Computed values

[transition-state theory on HSE06-D3(BJ)//r²SCAN+rVV10 (no better than guessing on published processes)] Cu2O(100) (native Cu oxide model, 5.6 bridging OH/nm²) vs. a-SiO2 (4.1 OH/nm²), initial uptake of tetrakis(dimethylamido)molybdenum with no inhibitor, precursor pressure at the surface 10 Pa (remark: r2SCAN+rVV10 missed its lab check on sticking probabilities; first steps on ideal surfaces, not a film's selectivity; one patch of a glass that a learned potential made; the slab has a lower form; this approach missed its lab check on selectivity; uptake on SiO2 may be too high): log10 of the uptake rate on oxidised Cu over that on SiO2 (150 °C) = -0.2, log10 of the uptake rate on oxidised Cu over that on SiO2 (250 °C) = -1.3, log10 of the uptake rate on oxidised Cu over that on SiO2 (350 °C) = -2.3